W (Im-3m), randomly placed Al atoms on W sites, 3.0 per 100 lattice sites, atoms at rest, averaged over directions | LDA + Kubo-Greenwood on PBEsol geometries (remark: not checked against measurements; spin-orbit coupling, which is left out, would probably raise it) | residual electrical resistivity 20.9 uOhm cm | specific residual resistivity of the defects ρ0/c 7.0 μΩ cm per % of sites
α-quartz SiO2(0001) with 9.7 geminal silanols per nm², recoil ejection of OH from the surface, kick along the outward normal to the group OH as a whole, which has 1 O-Si bond to the surface and whose O lies 0.01 Å below the highest atom, 1.44 nm² cell at 0 K, one trajectory after a recoil of 8.136 eV | r²SCAN molecular dynamics | magnetization integrated over the atomic spheres of the OH at 5.76 fs 0.00 μB | magnetization integrated over the atomic spheres of the OH at 12.32 fs 0.00 μB | magnetization integrated over the atomic spheres of the OH at 20.32 fs 0.00 μB | magnetization integrated over the atomic spheres of the OH at 29.32 fs 0.50 μB | magnetization integrated over the atomic spheres of the OH at 42.82 fs 0.64 μB | magnetization integrated over the atomic spheres of the OH at 57.82 fs 0.66 μB
amorphous SiCN:H dielectric whose H atomic fraction is 39% (represented by Si36N22C28H54), reaction Si-C + H2S → Si-SH + H-C of one molecule with one Si-C bond, at one 1.89 Å bond picked for a low transition state and for a low product, with the attacked Si bonded to 1 H, 1 N and 2 C, and the leaving C to 1 H and 3 Si at angles of 90°, 110° and 146° to the bond | r²SCAN+rVV10 (remark: this method missed its lab check on reaction energies; the glass is a bond-switching model) | reaction energy ΔE referenced to the isolated molecule and the bare glass, negative if favorable -1.71 eV
process H2O + SiH2(SiH3)2 → SiH2(OH)(SiH3) + SiH4 in the aqueous phase, 1 mol dm⁻³ in pure water, undissociated forms, no explicit solvent | r²SCAN-D4/SMD//B3LYP-D4 (remark: checked against only a few measurements) | ΔG at 25 °C -63.9 kJ/mol
Si3N4, recoiling Si atom, β-Si3N4 structure, bonded to 4 N, 182-atom cell at 0 K, kicked about 3° off the line of one of its bonds, towards that neighbour, 3° from pointing at a bonded neighbour, 90° from the c axis, on a line that passes 0.1 Å from the N atom 1.7 Å ahead | r²SCAN molecular dynamics | peak kinetic energy of the most energetic secondary recoil for a primary recoil of 11.9 eV 5.8 eV | peak kinetic energy of the most energetic secondary recoil for a primary recoil of 14.3 eV 7.3 eV | peak kinetic energy of the most energetic secondary recoil for a primary recoil of 17.2 eV 9.1 eV | peak kinetic energy of the most energetic secondary recoil for a primary recoil of 20.6 eV 11.4 eV | peak kinetic energy of the most energetic secondary recoil for a primary recoil of 22.6 eV 12.8 eV | peak kinetic energy of the most energetic secondary recoil for a primary recoil of 24.8 eV 14.2 eV
lanthanum-doped ZrO2 in the polar Pca2_1 phase, La on 6.25% of cation sites with compensating V_O on 1.56% of O sites, (001) growth plane, +3% biaxial strain, disorder represented by a single quasi-random Zr30La2O63 supercell | LDA (remark: not checked against measurements) | unit-cell edge length a 5.396 angstrom | lattice parameter b 5.193 angstrom | lattice constant c 4.979 angstrom
gas-phase reaction WO(NEt2)4 → WO(NEt2)3 + NEt2 | ωB97M-V//PBE0-D3(BJ) (remark: not checked against measurements) | BDE at 298 K 228.3 kJ/mol | ΔG (298 K, 1 bar) 149 kJ/mol | ΔG (500 K, 1 bar) 97 kJ/mol | ΔG (700 K, 1 bar) 47 kJ/mol
the aqueous cleavage of the Si-N bond of Si(NH2)(OH)2-NHSiH3 (a cluster model of silicon nitride) by OH⁻, 3 further explicit waters, etchant at 1 mol/L, associative path | r²SCAN-D4/SMD//B3LYP-D4 (remark: this method missed its lab check; probably overstates the barrier, as another protonated group would leave first; ωB97M-V's Si-N barriers are far below those from measured etch rates) | activation free energy at 25 °C (largest rise from the reactants or any earlier minimum) 48.8 kJ/mol | lg(k/s⁻¹) per bond from Eyring theory at 25 °C and c(etchant) = 1 mol/L 4.2
the gas-phase dissociative electron attachment e⁻ + CH2tBu → Me2C=CH2 + CH3⁻, parent molecule: neopentyl radical | ωB97M-V//ωB97X-D3(BJ) (remark: not checked against measurements) | 0 K thermochemical threshold energy 0.78 eV
the reaction chain-C6* → 2 CCC* on Al-terminated θ-CuAl2(001), chain-C6: a chain of bare carbon atoms | harmonic transition-state theory on r²SCAN+rVV10//rev-vdW-DF2 (remark: the same calculation in rev-vdW-DF2 missed its lab check on barriers; a much lower path may exist) | log10 of the rate constant of the forward reaction in s⁻¹ at 200 °C -5.0 | log10 of the rate constant of the forward reaction in s⁻¹ at 300 °C -1.9 | log10 of the rate constant of the forward reaction in s⁻¹ at 400 °C 0.2
cobalt at the (10-12)[1-210] symmetric tilt grain boundary in hcp ruthenium, one solute per 0.69 nm² of boundary area | r²SCAN (remark: this method missed its lab check) | energy change on moving the solute from a substitutional site in bulk Ru to the most stable segregation site -0.55 eV
adsorbate-free Mo(110) against non-crystalline Si3N4 with 4.3 NH2 and 4.3 NH per square nanometre, initial uptake of Mo(CO)6 after the inhibitor ethanol (100 Pa; a full layer wherever it stays), p_precursor = 10 Pa | transition-state theory on r²SCAN+rVV10 (no better than guessing on published processes) (remark: this method missed its lab check on sticking probabilities; first steps on ideal surfaces, not a film's selectivity; one patch of a glass that a learned potential made; the slab has a lower form; this approach missed its lab check on selectivity; uptake on Mo(110) is rough; uptake on Si3N4 is rough) | decadic logarithm of the uptake rate ratio r(Mo(110))/r(Si3N4) at 150 °C -11.0 | decadic logarithm of the uptake rate ratio r(Mo(110))/r(Si3N4) at 250 °C -9.4 | decadic logarithm of the uptake rate ratio r(Mo(110))/r(Si3N4) at 350 °C -8.4
bare Mo(110), MoOCl4 adsorbed on a full inhibitor layer of butanal (bound by butanal → C4H7O* + ½ H2; 5.9 per nm²), 1.54 nm² cell | r²SCAN+rVV10 (remark: not checked against measurements; the adsorbed precursor is ionized, so this holds only at about one per cell) | molecular E_ads, negative for exothermic adsorption -2.09 eV
amorphous In-Ga-O with In:Ga = 1:5, O atom (bonded to 3 Ga; 2.71 Å from the defect) at an O vacancy holding one H (charge -1; as H on metal; the missing O was bonded to 3 Ga; nearest metals Ga at 1.8 Å, Ga at 1.9 Å, Ga at 2.2 Å, Ga at 3.3 Å and Ga at 3.9 Å) | r²SCAN (remark: such values missed their lab check; a learned potential made the glass; metals trap two of the electrons, and in HSE06 such forms are almost never as stable as charge +1) | NQCC C_Q for ¹⁷O 5.26 MHz | asymmetry parameter η of the electric field gradient tensor 0.53
aqueous [Sn(CH3N5)(OH)(H2O)2]⁺, distorted seesaw, singlet, ligand bound by 1 ring N, protonated at ring N; ligand, in any protonation state: 5-aminotetrazolate | ωB97M-V/SMD//B3LYP-D4 with no outer waters | HOMO energy -9.573 eV | ε_LUMO (orbital may be diffuse) 0.623 eV | ΔG_solv (implicit solvent) -305.2 kJ/mol | total dipole moment (COM origin) 8.88 D
N_O + H near the interface of amorphous HfO2 on amorphous In3GaZn2O8, distance from interface 1 into the amorphous In3GaZn2O8: 6.4 Å | HSE (remark: one site in one model; includes a wider rearrangement of the stack; not checked against measurements) | detachment energy of hydrogen as a free atom, with the charge state staying at +2 3.14 eV
the reaction cyclo[C(CH)CCHCHCH]* → CHCCHCHCHC* on Pt(111) | harmonic transition-state theory on optB88-vdW//rev-vdW-DF2 (remark: the same calculation in rev-vdW-DF2 missed its lab check on barriers) | log10 of the rate constant of the forward reaction in s⁻¹ at 200 °C 3.2 | log10 of the rate constant of the forward reaction in s⁻¹ at 300 °C 5.0 | log10 of the rate constant of the forward reaction in s⁻¹ at 400 °C 6.3 | log10 of the reverse rate constant in s⁻¹ at 300 °C 0.0
gas-phase dissociative electron attachment e⁻ + InEt2(hmds) → InEt2 + hmds⁻, hmds: bis(trimethylsilyl)amido | B2GP-PLYP-D3(BJ)//ωB97X-D3(BJ) (remark: not checked against measurements) | 0 K thermochemical threshold energy 1.19 eV
perovskite-phase SrTiO3 with Ca occupying 4 of the Sr sites in 8 formula units, one quasi-random cell, (001) film clamped to the lattice of SrRuO3, space group Pm, pseudocubic axes a ≤ b | LDA (remark: not checked against measurements; for one orientation of the dopants) | unit-cell edge length a 3.864 angstrom | b 3.864 angstrom | lattice parameter c 3.778 angstrom | formula unit volume Vfu 56.41 Å³
Sc on W's site in free-standing monolayer 2H-WSe2 | r²SCAN+rVV10+SOC (remark: such values missed their lab check) | (−/2−) charge transition level above the VBM 1.44 eV | (−/2−) charge transition level below the CBM -0.02 eV | Fermi-level position of the -1/-2 charge-state transition, with the vacuum level as zero -3.65 eV
interstitial H in amorphous In-Ga-Zn oxide (In:Ga:Zn = 4:2:3), Fermi level at the conduction band minimum, against ½H2 | HSE06 (relaxed in HSE06) (remark: a learned potential made the glass; the activation energy is too high, to judge by measurements) | sample-to-sample standard deviation of the sum of the lowest formation energy and the long-range migration barrier, charge state +1 0.09 eV
clean (111) surface of copper, reaction Hf(NMe2)4 → C8H23HfN4* + H* (by C-H scission; Hf(NMe2)4 = tetrakis(dimethylamido)hafnium) at a full inhibitor layer of pivalic acid (bound by tBuCOOH → C5H9O2* + ½ H2; 3.4 per nm²), surface cell area 1.48 nm², p = 10 Pa | transition-state theory on r²SCAN+rVV10 (remark: not checked against measurements; a product has no bond to the surface, and might desorb; the inhibitors move aside, over an unknown barrier; with estimated vibrations) | decadic logarithm of the reverse reaction rate constant, k in s⁻¹, at 250 °C 8.6
AB-type thermal ALD process for TaSi2 on Si-terminated TaSi2(10-12) (A = TaCp(CO)4, B = SiH3Cl), doses: 10 Pa for 2 s then 100 Pa for 10 s, with 5 s purges | a mean-field microkinetic model on rev-vdW-DF2 (worse than guessing on published processes) (remark: this model missed its lab check; the model has no sink for the precursor's carbon, so any that stays limits growth; saturation is unsure, as dense layers rebuild the surface; no growth of TaSi2, with solid SiC favoured; that may be false, as this functional puts deposition too far uphill) | net Si atom uptake per ALD cycle at 400 °C 0.00 atoms/nm² | net Ta atom uptake per ALD cycle at 400 °C 0.00 atoms/nm²
the reaction Rh(C2H4)(PF3)2* → Rh(PF3)2* + C2H4* on Al/Rh-terminated RhAl(110) | RPBE//rev-vdW-DF2 (remark: no saddle was found on the path; the top lies below the separated reactants or products) | top of the proposed energy profile, referenced to the adsorbed reactant -0.05 eV